Computed values

CdPb4STe4 in R3m (+1.2% shear strain between [11-20] and [1-100]) was studied in rev-vdW-DF2, where its strain energy equals 0.239 meV/atom and its τ equals 0.199 GPa.